Q: What does r²SCAN give for Fe5SiB2 in I4/mcm?
A: The modulus of rigidity (G) is 127 GPa and the elastic modulus is 316 GPa.

Q: What does r²SCAN give for monoclinic MoMn₃B₄ in No. 6?
A: The modulus of rigidity (G) is 183 GPa and the elastic modulus is 438 GPa.

Task: estimate the r2SCAN+rVV10 result for cubic ScAg₂In in No. 225.
Answer: modulus of rigidity (G) 31 GPa and elastic modulus 84 GPa

Task: estimate the r²SCAN result for Sc3Rh4Si4 in Immm.
Answer: modulus of rigidity (G) 79 GPa and elastic modulus 206 GPa

Q: What does r²SCAN give for cubic Ta₃Al₂C in No. 213?
A: The modulus of rigidity (G) is 134 GPa and the elastic modulus is 334 GPa.

Q: What does r²SCAN give for monoclinic Ag₂P₂O₇ in No. 12?
A: The modulus of rigidity (G) is 34 GPa and the elastic modulus is 91 GPa.

Task: estimate the r²SCAN result for monoclinic PaOsAl₂ in No. 11.
Answer: modulus of rigidity (G) 60 GPa and elastic modulus 158 GPa

Task: estimate the r2SCAN+rVV10 result for CsRe6Se8I3 in P21/c.
Answer: modulus of rigidity (G) 10 GPa and elastic modulus 26 GPa

Q: What does r²SCAN give for monoclinic Co₄Al₁₃ in No. 12?
A: The modulus of rigidity (G) is 74 GPa and the elastic modulus is 186 GPa.

Q: What does r²SCAN give for monoclinic Zn₃FeSn₄P₁₆O₄₈ in No. 3?
A: The modulus of rigidity (G) is 25 GPa and the elastic modulus is 55 GPa.

Task: estimate the r2SCAN+U result for Zn2NiSeO6 in C2/c.
Answer: modulus of rigidity (G) 60 GPa and elastic modulus 160 GPa

Q: What does r²SCAN give for monoclinic Pb₁₅Zr₁₆ReO₄₈ in No. 8?
A: The modulus of rigidity (G) is 55 GPa and the elastic modulus is 141 GPa.

Q: What does r²SCAN give for orthorhombic RbNi₅Sb₃ in No. 63?
A: The modulus of rigidity (G) is 33 GPa and the elastic modulus is 88 GPa.

Q: What does r²SCAN give for Zr2CuGe2 in C2/m?
A: The modulus of rigidity (G) is 81 GPa and the elastic modulus is 203 GPa.

Task: estimate the r²SCAN result for tetragonal Cu₃InTe₄ in No. 121.
Answer: modulus of rigidity (G) 14 GPa and elastic modulus 38 GPa

Q: What does r²SCAN give for platinum cobalt oxide delafossite?
A: The modulus of rigidity (G) is 118 GPa and the elastic modulus is 308 GPa.

Q: What does r²SCAN give for monoclinic RhSi₁₅C₁₆ in No. 8?
A: The modulus of rigidity (G) is 134 GPa and the elastic modulus is 335 GPa.

Q: What does r2SCAN+rVV10 give for tetragonal NdZnSbO in No. 129?
A: The modulus of rigidity (G) is 31 GPa and the elastic modulus is 81 GPa.

Q: What does r2SCAN+rVV10 give for hexagonal SrBe₃O₄ in No. 190?
A: The modulus of rigidity (G) is 85 GPa and the elastic modulus is 215 GPa.

Task: estimate the r2SCAN+U result for monoclinic Zn₂CoTeO₆ in No. 15.
Answer: modulus of rigidity (G) 57 GPa and elastic modulus 149 GPa

Task: estimate the r2SCAN+D4 result for TiGe16Si15S48 in P1.
Answer: modulus of rigidity (G) 12 GPa and elastic modulus 30 GPa

Q: What does r2SCAN+rVV10 give for Cs2NaSb in P63/mmc?
A: The modulus of rigidity (G) is 8 GPa and the elastic modulus is 20 GPa.

Q: What does r²SCAN give for cubic Zn₂Mn₃O₈ in No. 212?
A: The modulus of rigidity (G) is 60 GPa and the elastic modulus is 161 GPa.

Q: What does r2SCAN+U+rVV10 give for Ni(ClO4)2 in R-3?
A: The modulus of rigidity (G) is 24 GPa and the elastic modulus is 55 GPa.

Q: What does r2SCAN+D4 give for rhombohedral Ho₂SiI₂ in No. 166?
A: The modulus of rigidity (G) is 15 GPa and the elastic modulus is 38 GPa.

Task: estimate the r²SCAN result for orthorhombic MgHf₃N₄ in No. 65.
Answer: modulus of rigidity (G) 178 GPa and elastic modulus 430 GPa

Q: What does r2SCAN+D4 give for monoclinic Nb₂Te in No. 11?
A: The modulus of rigidity (G) is 36 GPa and the elastic modulus is 94 GPa.

Task: estimate the r2SCAN+rVV10 result for orthorhombic AgGa₅Se₈ in No. 38.
Answer: modulus of rigidity (G) 23 GPa and elastic modulus 58 GPa

When NiFe2O4 (Fd-3m) is measured, the Young's modulus is 180 GPa. When NiFe2O4 (trevorite, Fd-3m) is measured, the shear modulus is 71.3 GPa (ultrasonic).
Task: estimate the r2SCAN+U+rVV10 result for inverse spinel diiron nickel tetraoxide in No. 74.
Answer: modulus of rigidity (G) 75 GPa and elastic modulus 200 GPa

Q: What does r²SCAN give for monoclinic copper(II) titanate in No. 14?
A: The modulus of rigidity (G) is 48 GPa and the elastic modulus is 131 GPa.

Q: What does GGA-PBEsol give for orthorhombic Y₂Ni₂In in No. 65?
A: The modulus of rigidity (G) is 40 GPa and the elastic modulus is 104 GPa.

Task: estimate the r²SCAN result for tetragonal Sr₂Bi in No. 139.
Answer: modulus of rigidity (G) 21 GPa and elastic modulus 49 GPa